First-principles data

r2SCAN-D4//ωB97X-D3(BJ) run on gaseous POF, name: fluorooxophosphorus (remark: not checked against measurements) finished: vertical ionization energy = 11.86 eV, adiabatic ionization energy = 11.63 eV, vertical electron affinity = 0.63 eV, adiabatic electron affinity = 0.91 eV, anion vertical detachment energy = 1.10 eV
optB88-vdW//rev-vdW-DF2 run on Ru(C2H5)Cl3* on Al-terminated RuAl(100) (remark: the same calculation in rev-vdW-DF2 missed its lab check) finished: formation energy (against Ru(s), CH4(g), HCl(g) and H2(g)) = -3.18 eV
DFT (r2SCAN) run on a-InGaO (In:Ga = 1:5), O atom (bonded to 3 Ga; 2.56 Å from the defect) at an O vacancy (charge 0; the missing O was bonded to 3 Ga; nearest metals Ga at 1.4 Å, Ga at 1.5 Å, Ga at 2.3 Å, Ga at 2.7 Å and Ga at 3.4 Å) (remark: not checked against measurements; a learned potential made the glass; includes a lasting rearrangement of the glass; with the core hole its sign may differ) finished: initial-state O 1s binding-energy shift (relative to its element's mean in the defect-free film) = 0.18 eV, initial-state O 1s binding-energy shift (relative to the same atom without the defect) = 0.32 eV
HSE06 ΔSCF on r2SCAN+rVV10 geometries run on hydroxylated monoclinic HfO2 (-111) facet with 2.3 terminal OH and 2.3 μ-OH groups per nm², surface O atom (bonded to 3 Hf, and to Hf of the adsorbate; 1.4 Å below the adsorbate-free surface's top heavy atom) beside the adsorbed product of the step O-H* + O-Hf(NMe2)3* → (O)2Hf(NMe2)2* + HNMe2 (earlier: Hf(NMe2)4 binds at O-H and loses NMe2 as HNMe2), surface coverage 0.76 nm⁻² (remark: its lab check passed, but had no case like this; the product may have lower forms) finished: core-level O 1s binding energy (from the vacuum level of the adsorbate-free surface, calibrated to one measured line) = 534.79 eV, core-level O 1s binding-energy shift (relative to the substrate's own line) = -0.41 eV
r2SCAN+rVV10 run on Ge(111), with one H on each top Ge atom, after replacing 7.2 H per nm² by I, 1.25 nm² cell (remark: from a provisional projection) finished: mean I-Ge ICOHP (added I bonded to 1 Ge) = -5.17 eV, mean I-Ge bond order ICOBI (added I bonded to 1 Ge) = 0.96
DFT (PBEsol) run on polar orthorhombic (Pca21) ZrO2, (101) film at 0% biaxial strain, single domain, axis 1 the long one and 3 along the polarization as counted from fluorite (remark: not checked against measurements) finished: piezoelectric constant d33,f of a clamped film (along its normal) = -4.04 pm/V
r2SCAN-D4//PBE0-D3(BJ) run on gas-phase reaction SbH2(NHMe) → SbH + MeNH2 (remark: not checked against measurements; the products need a change of spin) finished: activation enthalpy at 298 K (one step) = 164.9 kJ/mol
HSE06//r2SCAN+rVV10 run on hydroxylated anatase TiO2(001), with 4.7 terminal OH per nm², after adsorbing 3.1 HCl per nm², removal of one surface atom as H2O(g), 1.28 nm² cell (remark: not checked against measurements; an upper bound) finished: removal energy (at the easiest site found, with any ligands taken from the surface) = 1.09 eV
transition-state theory on rev-vdW-DF2//r2SCAN+rVV10 run on methylated amorphous SiO2 (a model of SiOCH), with 2.8 Si-CH3 and 1.4 OH per nm², reaction O-H* + GeH4 → O-GeH3* + H2, 1.45 nm² cell, gas at 10 Pa (remark: this method missed its lab check on sticking probabilities; one patch of a glass that a learned potential made; the slab may have a lower form) finished: Arrhenius activation energy of the reaction from the adsorbed state (250 °C) = 1.83 eV, log10 of the rate constant of the reaction from the adsorbed state in s⁻¹ (250 °C) = -6.2, log10 of the reverse rate constant in s⁻¹ (250 °C) = -8.7, log10 of the reaction probability per collision (250 °C) = -18.4
rev-vdW-DF2 run on the reaction Al(C2H5)2* + CuI* → Al(C2H5)2I* + Cu* on Al-terminated θ-CuAl2(001) finished: Cu-I distance in the transition state (breaking bond) = 4.23 Å, Al-I distance in the transition state (forming bond) = 3.55 Å, magnitude of the transition state's imaginary frequency (rigid slab) = 18 cm-1, net Bader charge on the adsorbate in the transition state = -1.37 e, zero-point correction to the forward barrier = 0.01 eV
r2SCAN ΔSCF run on amorphous Ga-Zn oxide (Ga:Zn = 1:1), O atom (neighbours Ga at 1.84 Å (which has 4 O), Ga at 1.86 Å (4 O), Zn at 2.02 Å (4 O)), defect-free, quenched sample 2 (remark: not checked against measurements; a learned potential made the glass) finished: core-level O 1s binding-energy shift (relative to its element's mean in the defect-free film) = 0.22 eV
DFT (PBEsol) run on Pt (platinum) [Fm-3m], free-standing 1.01 nm diameter [100] nanowire, 21 atoms in one repeat length finished: mean change in bond length on relaxing from the ideal cut = -1.3 %, largest distance between nuclei across the wire = 8.4 Å
binary-encounter-Bethe (BEB) theory on Hartree-Fock orbitals with an ωB97M-V threshold run on gaseous SiCl2(NH2)2, name: diaminodichlorosilane (remark: not checked against measurements) finished: electron-impact ionization rate coefficient (Maxwellian electrons, kT = 2 eV) = 2.2e-16 m³/s, electron-impact ionization rate coefficient (Maxwellian electrons, kT = 3 eV) = 2.1e-15 m³/s, electron-impact ionization rate coefficient (Maxwellian electrons, kT = 5 eV) = 1.6e-14 m³/s, electron-impact ionization rate coefficient (Maxwellian electrons, kT = 10 eV) = 8.8e-14 m³/s
PBEsol ΔSCF on r2SCAN geometries run on diamond cubic silicon, carbon at a substitutional site paired with an interstitial hydrogen atom, charge -1, atom: Si with 3 Si at 2.29 to 2.30 Å, 2.0 Å from the defect (remark: such values missed their lab check; one k-point can split like atoms by about 0.3 eV; the frozen core may make Si's shifts 10 to 20% too large; less sure, as charge may have moved towards the hole) finished: core-level Si 2p binding-energy shift (relative to the perfect crystal) = -1.23 eV
DFT (r2SCAN) run on Ru [Fm-3m], P on Ru's site at the coherent twin boundary on (111) (remark: this method missed its lab check; the reference site may not be converged) finished: change in the fault energy per 1% of sites (estimated for a dilute random solution) = 14.0 mJ/m²
harmonic transition-state theory on r2SCAN+rVV10//rev-vdW-DF2 run on transfer of one hydrogen atom from C2H2* to the surface, leaving CHC*, on I-modified NiAl(110) (Al/Ni-terminated, 3.2 preadsorbed I/nm²), lateral cell area: 0.94 nm² (remark: the same calculation in rev-vdW-DF2 missed its lab check on clean surfaces' barriers; the barrier may be too high, as the path starts above the reactants' lowest state; any barrier to entering the layer is left out) finished: log10 of the reaction probability per collision from the gas (300 °C, if the layer doesn't block it) = 0.0
ωB97M-V//r2SCAN+rVV10 run on AlN(0001) with NH2 on three of every four top Al atoms and NH3 on the fourth, with adsorbed WCl5, intact molecule, surface coverage 1.00 nm^-2 (remark: not checked against measurements; the slab has an unscreened polarization field; a bond of the surface opens) finished: adsorption energy (negative if bound) = -1.00 eV
r2SCAN+rVV10 run on amorphous MoO3 surface bearing 4.1 OH groups per square nanometer, a model of the native oxide on Mo metal, reaction butanal → C4H7O* + H* (as an enolate), slab cell with a surface area of 1.46 nm² (remark: not checked against measurements; one patch of a glass that a learned potential made) finished: reaction energy (from the separated reactants to the adsorbed products) = -0.59 eV
DFT (r2SCAN) run on 180° wall with an (100) wall plane in the polar o-phase (Pca2_1) of Zr0.75Hf0.25O2, with the tetragonal pattern reversed and the polar layers in register, cations ordered with one Hf in each 12-atom cell (remark: not checked against measurements; a lower form on the path isn't counted) finished: wall energy = 264.7 mJ/m², barrier for the whole wall to move one step (with oxygen crossing the cation plane) = 43.9 mJ/m²
CCSD(T)//PBE0-D3(BJ) run on gas-phase reaction BCl2(Me-amd) → BCl2 + Me-amd, Me-amd: N,N'-dimethylacetamidinato (remark: not checked against measurements; the program warned about an electronic state) finished: bond dissociation enthalpy at 298 K = 532.8 kJ/mol
HSE06-D3(BJ)//r2SCAN+rVV10 run on bare InAs(110), reaction P (adatom) + As (top layer) → P (top layer) + As (adatom) (an adatom's exchange into the top layer), lateral cell area of 1.57 nm² (remark: not checked against measurements; a lower path may exist) finished: activation barrier = 0.51 eV, reverse barrier = 0.48 eV, overall barrier (largest rise from any state to a later one) = 0.51 eV
ωB97M-V/SMD//B3LYP-D4 run on the second transition state in the aqueous cleavage of the Ge-O bond of Ge(OH)2F-OSiH3 (a cluster model of SiGe's oxide) by acid hydrolysis with H3O⁺, 3 further explicit waters, etchant at 1 mol/L, associative path; at this point: 2 H transfers finished: Ge-O Wiberg bond order (bond to the leaving group) = 0.52, intrinsic atomic orbital charge on the central Ge = 1.79 e, intrinsic atomic orbital charge on the leaving O = -0.94 e
r2SCAN with a full core hole run on non-crystalline InGaZnO4, O atom (neighbours Zn at 1.94 Å (which has 5 O), Zn at 2.06 Å (4 O), In at 2.08 Å (5 O), In at 2.17 Å (5 O)), defect-free, melt-quenched sample 1, broadened by 1 eV, energy scale aligned to the experimental peak of ZnO (remark: not checked against measurements; a learned potential made the glass) finished: peak cross-section of the O K-edge absorption (1st of 3 peaks) = 0.86 Mb, peak cross-section of the O K-edge absorption (2nd of 3 peaks) = 0.77 Mb, peak cross-section of the O K-edge absorption (3rd of 3 peaks) = 0.77 Mb
rev-vdW-DF2 run on TiCl4 on a C54 TiSi2(131) surface terminated by both Si and Ti atoms (indexed with a < b < c) (remark: this method missed its lab check) finished: adsorption energy (negative if bound) = -3.29 eV, formation energy (against Ti(s), HCl(g) and H2(g)) = -8.09 eV
LC-ωPBE-D3(BJ)/SMD//B3LYP-D4 with no outer waters run on aqueous conversion of [Al(C3H3O4)(H2O)4]²⁺ (octahedral, singlet, ligand bound by 2 carboxyl O, protonated at carboxyl O) to [Al(C3H3O4)(H2O)5]²⁺ (octahedral, singlet, ligand bound by 1 carboxyl O, protonated at carboxyl O), balanced by liquid water; ligand, in any protonation state: malonate (remark: not checked against measurements) finished: standard Gibbs energy change at 25 °C = -0.2 kJ/mol
r2SCAN ΔSCF on HSE06 geometries run on Al2O3 on the cation-terminated (001) face of In0.5Ga0.5As, O atom (bonded to 3 Al at 1.83 to 1.90 Å; 2.6 Å from the defect's centre; 4.1 Å into the amorphous Al2O3 from the interface) at an O vacancy (charge 0; 5.8 Å into the amorphous Al2O3 from the interface) in a stack (remark: atoms' shifts narrowly missed their lab check; one small model of the interface; the alloy is an ordered stand-in) finished: core-level O 1s binding-energy shift (relative to the mean line inside the amorphous Al2O3 without the defect) = -0.29 eV
DFT (r2SCAN) run on N-vacancy defect near the interface between SiO2 and GaN(1-100), 1.8 Å into the GaN from interface 2, at a site bonded to 4 Ga, Fermi level at the VBM of GaN, against N2 molecules (remark: one site in one model; not converged with the cell's size; not checked against measurements) finished: formation energy (charge -2) = 10.15 eV
r2SCAN ΔSCF on r2SCAN+rVV10 geometries run on Ir(111), with a quarter layer of O in fcc hollows (2×2), surface Ir atom (bonded to 9 Ir, and to O of the adsorbate; 1.2 Å below the adsorbate-free surface's top heavy atom; one of 2 alike) beside intact adsorbed RuO4, coverage 0.98 per nm² (remark: its lab check passed, but had no case like this; a bond of the surface opens) finished: core-level Ir 4f7/2 binding energy (from the Fermi level, calibrated to one measured line) = 60.78 eV, core-level Ir 4f7/2 binding-energy shift (relative to the substrate's own line) = -0.03 eV, initial-state part of the Ir 4f7/2 shift (relative to the substrate's own line) = -0.08 eV, final-state (screening) part of the Ir 4f7/2 shift (relative to the substrate's own line) = 0.05 eV
hybrid DFT (HSE06) run on intermetallic Au4Al [P213], relaxed using the r2SCAN functional finished: ballistic conductance per area (across the (001) plane) = 0.340 ×10¹⁵ S/m², ballistic conductance per area (across the (110) plane) = 0.344 ×10¹⁵ S/m², ballistic conductance per area (across the (111) plane) = 0.348 ×10¹⁵ S/m²
r2SCAN with semicore states run on amorphous indium gallium zinc oxide with an atomic ratio of In:Ga:Zn = 3:1:2, Zn atom (bonded to 4 O at 1.96 to 2.03 Å), quenched structure 5, no defects (remark: such values missed their lab check; a learned potential made the glass) finished: quadrupole coupling C_Q of ⁶⁷Zn = -4.3 MHz
DD-r2SCAN run on c-boron nitride, carbon replacing boron paired with a vacant boron site, most stable geometry for each charge state (remark: not checked against measurements) finished: transition level above valence band (-1/-2) = 3.36 eV, pressure coefficient of the transition level's height above the valence band (-1/-2) = 6 meV/GPa, pressure coefficient of the transition level's depth below the conduction band (-1/-2) = -2 meV/GPa
PBE0-D3(BJ)//ωB97X-D3(BJ) run on gas-phase dissociative ionization e⁻ + YEtCl2 → YEtCl + Cl⁺ + 2 e⁻ (remark: not checked against measurements) finished: thermochemical threshold energy at 0 K = 18.42 eV